{"formula": "Al(CH3CH(CH2)CH3)(iPr-amd) adsorbed on Al/Cu-terminated θ-CuAl2(101)", "case": "iPr-amd: N,N'-diisopropylacetamidinate", "xc": "rev-vdW-DF2", "maximum C-N bond length within the adsorbate [Å]": 1.51}